Sc4PAsBi2 (space group No. 10) / HSEsol+SOC / theoretical band-gap energy: 0.0 eV
Al2PtNi (space group No. 225) / HSE12s / theoretical band-gap energy: 0.0 eV
AlCuCo (space group No. 107) / WC / theoretical band-gap energy: 0.0 eV
YScO3 (yttrium scandate) (space group No. 194) / DSH / theoretical band-gap energy: 6.5 eV [measured: YScO3 (amorphous): band gap 6.0 eV (film)]
SnGaAlMgAs4 (space group No. 82), at 4 gigapascals / N12 / theoretical band-gap energy: 1.1 eV
SnCaBa2Se3S (space group No. 6) / optB86b-vdW / theoretical band-gap energy: 1.4 eV
Cu2AgPS4 (space group No. 31) / DFT-HSE06 / theoretical band-gap energy: 2.4 eV
ZnHgCd4Se6 (space group No. 156) / DFT-HSE06 / theoretical band-gap energy: 1.1 eV
In2AuAg (space group Fm-3m) / DFT-HSE06 / theoretical band-gap energy: 0.0 eV
PbSi3Ge4 (space group No. 160) / rev-vdW-DF2 / theoretical band-gap energy: 0.0 eV
ZrAg2RbKTe4 (space group No. 3) / DFT-PBEsol / theoretical band-gap energy: 1.2 eV
corderoite (Hg3S2Cl2) (space group No. 199) / DFT (LDA) / theoretical band-gap energy: 1.8 eV [measured: band gap 2.56 eV (indirect)]